Simulation summary

DFT-PBEsol gives CrMnSi2 in No. 31 a density of 5.858 g/cm³, an average nearest-neighbor distance of 2.305 Å, an a of 3.892 Å, a b-axis length of 5.272 Å, a c-axis length of 4.506 Å and an average Cr-site bond length (15 nearest neighbors) of 2.719 Å.
DFT-PBE gives CHfNNb in No. 160 an average DOS within approximately ±0.2 eV of the Fermi level of 0.326 states/eV per atom and an average Fermi velocity of 6.779 10⁵ m/s.